{"compound": "gaseous RuF⁺", "system": "cation of: ruthenium monofluoride", "method": "ωB97M-V//ωB97X-D3(BJ)", "GS spin multiplicity": 5}
{"compound": "gaseous Nb(NEt2)⁻", "system": "anion of: (diethylamido)niobium", "method": "ωB97M-V//ωB97X-D3(BJ)", "GS spin multiplicity": 4}
{"compound": "gaseous MoCl(CO)5", "system": "name: pentacarbonylchloromolybdenum", "method": "ωB97M-V//ωB97X-D3(BJ)", "GS spin multiplicity": 2}
{"compound": "gaseous Ir(CO)4⁻", "system": "anion of: tetracarbonyliridium", "method": "ωB97M-V//ωB97X-D3(BJ)", "GS spin multiplicity": 1}
{"compound": "gaseous InMePh⁻", "system": "anion of: methyl(phenyl)indium", "method": "ωB97M-V//ωB97X-D3(BJ)", "GS spin multiplicity": 1}
{"compound": "gaseous CrF2⁻", "system": "anion of: chromium difluoride", "method": "ωB97M-V//ωB97X-D3(BJ)", "GS spin multiplicity": 6}
{"compound": "gaseous Ni(NMe2)", "system": "name: (dimethylamido)nickel", "method": "ωB97M-V//ωB97X-D3(BJ)", "GS spin multiplicity": 2}
{"compound": "gaseous ReOF3⁺", "system": "cation of: trifluorooxorhenium", "method": "ωB97M-V//ωB97X-D3(BJ)", "GS spin multiplicity": 2}
{"compound": "gaseous RuHCl⁺", "system": "cation of: chlorohydridoruthenium", "method": "ωB97M-V//ωB97X-D3(BJ)", "GS spin multiplicity": 4}
{"compound": "gaseous Nb(NtBu)F2⁺", "system": "cation of: (tert-butylimido)difluoroniobium", "method": "ωB97M-V//ωB97X-D3(BJ)", "GS spin multiplicity": 1}
{"compound": "gaseous RuCl(OH)", "system": "name: chloro(hydroxo)ruthenium", "method": "ωB97M-V//ωB97X-D3(BJ)", "GS spin multiplicity": 5}
{"compound": "gaseous VMe2⁻", "system": "anion of: dimethylvanadium", "method": "ωB97M-V//ωB97X-D3(BJ)", "GS spin multiplicity": 5}
{"compound": "gaseous Ir(acac)(cod)⁻", "system": "anion of: (acetylacetonato)(1,5-cyclooctadiene)iridium", "method": "ωB97M-V//ωB97X-D3(BJ)", "GS spin multiplicity": 2}
{"compound": "gaseous Ir(MeCp)(CO)2", "method": "ωB97M-V//PBE0-D3(BJ)", "multiplicity of the most stable spin state": 1}
{"compound": "gaseous VCl3(SH)⁺", "system": "cation of: trichloro(sulfanyl)vanadium", "method": "ωB97M-V//ωB97X-D3(BJ)", "GS spin multiplicity": 1}
{"compound": "gaseous TiCp2Me⁺", "system": "cation of: bis(cyclopentadienyl)(methyl)titanium", "method": "ωB97M-V//ωB97X-D3(BJ)", "GS spin multiplicity": 1}
{"compound": "gaseous MoMe2", "system": "name: dimethylmolybdenum", "method": "ωB97M-V//ωB97X-D3(BJ)", "GS spin multiplicity": 5}
{"compound": "gaseous AgI", "method": "ωB97M-V//PBE0-D3(BJ)", "multiplicity of the most stable spin state": 1}
{"compound": "gaseous V(SiH3)Cl3", "method": "ωB97M-V//PBE0-D3(BJ)", "multiplicity of the most stable spin state": 2}
{"compound": "gaseous Co(SiH3)", "system": "name: (silyl)cobalt", "method": "ωB97M-V//ωB97X-D3(BJ)", "GS spin multiplicity": 3}
{"compound": "gaseous TaOBr⁻", "system": "anion of: bromooxotantalum", "method": "ωB97M-V//ωB97X-D3(BJ)", "GS spin multiplicity": 2}
{"compound": "gaseous Ge(thd)2", "system": "thd: 2,2,6,6-tetramethyl-3,5-heptanedionato", "method": "ωB97M-V//PBE0-D3(BJ)", "multiplicity of the most stable spin state": 1}
{"compound": "gaseous SnHMe", "system": "name: hydrido(methyl)tin", "method": "ωB97M-V//ωB97X-D3(BJ)", "GS spin multiplicity": 1}
{"compound": "gaseous ReI5", "method": "ωB97M-V//PBE0-D3(BJ)", "multiplicity of the most stable spin state": 3}